gallium vanadate (GaVO4) [Cmcm] by HSE06+BSE => binding energy of the lowest direct exciton 1.114 eV, energy of the lowest bright exciton 3.756 eV, refractive index at 589 nm with excitons 2.141
K2NbO3F [I4mm] by HSE06+BSE => binding energy of the lowest direct exciton 0.826 eV, energy of the lowest bright exciton 3.155 eV, refractive index at 589 nm with excitons 2.032
M'-YTaO4 [P2/c] by HSE06+BSE => binding energy of the lowest direct exciton 1.141 eV, energy of the lowest bright exciton 5.449 eV, refractive index at 589 nm with excitons 2.187
calcium metavanadate (CaV2O6) [C2/m] by HSE06+BSE => binding energy of the lowest direct exciton 1.802 eV, energy of the lowest bright exciton 2.708 eV, refractive index at 589 nm with excitons 2.131